formula	space group	system	functional	remark	result
Ta4Ti3	P6/mmm	-	HSE06	-	calculated Eg 0.00 eV
Ba2SbBr	R-3m	on the lattice of Ba2BiBr	PBEsol+D3(BJ)	doubtful: it relaxed to a cell whose proportions differ from the given one's by over 8%	Hill-averaged shear modulus GH 13.42 GPa; E_Hill 33.94 GPa; C11 61.97 GPa; C12 18.32 GPa; C13 25.66 GPa
Y2C3N6	C2/m	+2% [010] uniaxial strain, lateral dimensions fixed	r2SCAN	-	E_strain 1.752 meV atom⁻¹; uniaxial stress (tension positive) 2.587 GPa
Ca3Ga4Pb2	C2/m	-	PBEsol	-	crystallographic density Dx 6.213 g/cm3; nearest-neighbor distance averaged over all atoms 2.806 Å; lattice constant a 11.56 Å; length of lattice vector b 4.564 Å; lattice parameter c 8.760 Å; lattice angle β of the conventional cell 109.8 °